We ran DFT (LDA) on TiMo₂Ni₉ [Fmmm, #69] (remark: doubtful: it includes the strain energy of another functional's geometry) and found that its E_f is -0.24 eV per atom.
We ran DFT-PBEsol on CaIrSi3 [I4mm] and found that its E_f is -0.68 eV per atom.